Computed values

OH-terminated amorphous InGaZnO4 (restructured, HCl uptake of 5.2 molecules nm⁻²), simulation cell with a 1.16 nm² cross-section parallel to the surface by r²SCAN+rVV10 (remark: a rebuilt layer, which a real surface needn't reach; from a provisional projection; one patch of a glass that a learned potential made) => mean ICOHP of the intact back bonds to Ga, In, Zn before the modification (surface O bonded to 1 H of the added atoms) -4.92 eV, mean ICOHP of the intact back bonds to Ga, In, Zn after the modification (surface O bonded to 1 H of the added atoms) -3.99 eV